DFT results

formula; symmetry; functional; reflectance (λ = 450 nm) [%]; reflectance (λ = 550 nm) [%]; reflectance (λ = 633 nm) [%]; reflectance (λ = 650 nm) [%]
Ca2NiPd3Sb4; P-4m2; r2SCAN; 37; 38; 55; 57
Cu₆AlSi; Pmm2, orthorhombic; r2SCAN; 49; 40; 75; 78
ScZrSb; I4/mmm; r2SCAN; 40; 41; 49; 50
CuZn; Pnma, orthorhombic; r2SCAN; 38; 75; 90; 90
NiAsSe; P213; r2SCAN; 53; 47; 46; 46
TiNbAs; Pmmn; r2SCAN; 53; 55; 56; 56
SrLaPd₂P₂; P3̄m1, trigonal; r2SCAN; 31; 36; 37; 38
Y₄AuGaO; Cmcm, orthorhombic; r2SCAN; 48; 52; 54; 53